Formula, Symmetry, Functional, Remark, Aggregate Young's modulus Y (VRH) [GPa], Polycrystalline Poisson's ratio ν (Hill average), Isotropic aggregate VP [km/s], Transverse wave speed cT in a polycrystalline solid [km/s], θD from the mean sound velocity [K]
Ba2ScBiO6, R-3, GGA-PBEsol, doubtful: the cell is unstable against strain in DFT, 165.4, 0.284, 5.555, 3.052, 410.8